gaseous WO2(OtBu)2 (name: bis(tert-butoxo)dioxotungsten) was studied in ωB97M-V//ωB97X-D3(BJ), where its W 5d weight in the excess-electron MO of the relaxed anion equals 60 %, its O 2p weight in the excess-electron MO of the relaxed anion equals 23 %, its W 6s weight in the excess-electron MO of the relaxed anion equals 11 % and its r_rms (added-electron orbital, anion at its optimized geometry) equals 1.6 Å.